Computed values

An ordered monolayer of the amine C4H11N (R-NH2 → RNH2*, R = butyl) on bare CoSi2(111), ending in a Si-Co-Si trilayer was studied in r²SCAN+rVV10 on rev-vdW-DF2 geometries (remark: this kind of calculation missed its lab check; at one density or more, not every molecule is bonded to the surface), where its packing density with the lowest energy per molecule (out of 3.28, 4.1 and 5.47) equals 3.28 molecules/nm².